DFT results

- Zn$_{2}$AsI [R3m, #160]: r2SCAN+D3(BJ) hole mass (harmonic mean over directions) 0.182 m_e
- ZrSnCl$_{8}$ [P2, #3]: PBE+D3(BJ) (remark: doubtful) hole mass (harmonic mean over directions) 2.507 m_e
- Pb$_{2}$ZrHfO$_{6}$ [Pmm2, #25], -0.8% strain applied along the [001] axis: GGA-PBE (remark: doubtful) hole mass (harmonic mean over directions) 0.613 m_e
- CdZnGeO4 [Imma], +1.5% biaxial strain in the (010) plane, other dimensions held: GGA-PBEsol (remark: doubtful) hole mass (harmonic mean over directions) 2.713 m_e, energy relative to the unstrained cell 5.459 meV/atom
- CuAsC$_{2}$O$_{6}$ [R$\bar{3}$, #148]: GGA-PBEsol hole mass (harmonic mean over directions) 2.514 m_e
- Y$_{3}$Sc$_{2}$InN$_{6}$ [Cm, #8], strained +4.5% in shear between [100] and [010]: RPBE hole mass (harmonic mean over directions) 0.671 m_e
- In$_{2}$TeSe [R3m, #160]: r2SCAN+rVV10 hole mass (harmonic mean over directions) 0.155 m_e
- ZnSiN$_{2}$ (zinc silicon nitride) [P3m1, #156]: mBJ hole mass (harmonic mean over directions) 0.835 m_e
- trigonal selenium: optB88-vdW hole mass (harmonic mean over directions) 0.294 m_e; vs experiment: hole mass 1.4 m_e (trigonal, density-of-states)
- HfSn$_{3}$O$_{8}$ [C2/m, #12]: GGA-PBE hole mass (harmonic mean over directions) 1.618 m_e
- MgInAlO$_{4}$ [Imma, #74]: BLYP hole mass (harmonic mean over directions) 1.526 m_e
- NaBiSSe [R3m, #160]: GGA-PBE (remark: doubtful) hole mass (harmonic mean over directions) 0.790 m_e
- GaP (gallium phosphide) [R$\bar{3}$m, #166], P = 4 GPa: GGA-PBEsol hole mass (harmonic mean over directions) 0.227 m_e; vs experiment: GaP (sphalerite, F-43m) at ambient pressure: hole mass 0.67 m_e
- YLuTa$_{2}$O$_{8}$ [P2, #3]: r2SCAN meta-GGA hole mass (harmonic mean over directions) 1.998 m_e
- WTe2, sheet, +0.75% biaxial strain in its plane: SCAN hole mass (harmonic mean over directions) 0.355 m_e, mean in-plane stress, positive in tension 0.816 N/m
- InGaAlP3 [P3m1]: GGA-PBE hole mass (harmonic mean over directions) 0.239 m_e